Calculations on TaTi5C4 [P3m1] with vdW-DF-C09 yield a magnetic moment per atom of 0.0 μB per atom.

Calculations on tetragonal Cu1 Gd1 Mg2 [I4/mmm, No. 139] with PBEsol+SOC yield a magnetic moment per atom of 0.0 μB per atom.

Calculations on FeCo3Ni [P21/m] (on the lattice of FeCo3Pt) with r2SCAN yield a magnetic moment per atom of 1.9 μB per atom.

Calculations on MnNi5 [P-62m] with HSE12s yield a magnetic moment per atom of 1.6 μB per atom.

Calculations on tetragonal Co4 Pd3 Pt1 [I4/mmm, No. 139] with rMS-RPBEl yield a magnetic moment per atom of 1.1 μB per atom.

Calculations on Hf3Cr2C2N3 [R3m] (on the lattice of Ti3Cr2C2N3) with r2SCAN yield a magnetic moment per atom of 0.4 μB per atom.

Calculations on orthorhombic Ir2 Ni6 Pd1 Pt3 [Pmm2, No. 25] with HSEsol yield a magnetic moment per atom of 0.7 μB per atom.

With rev-vdW-DF2, we obtain for trigonal Mo3 Se6 Te2 V1 [P3m1, No. 156] a magnetic moment per atom of 0.1 μB per atom.